First-principles data

Compound, Space group, Functional, Electron band mass [m_0]
Li3O4Pu, "I4/mmm, #139", DFT (r2SCAN), 7.00
Ba2NO3Ta, "Immm, #71", DFT (r2SCAN), 0.31
DyEr3Na4Se8, "R-3m, #166", r²SCAN+rVV10, 0.51
Na2Ni(SeO4)2·2H2O, "P-1, #2", r²SCAN+U, 0.58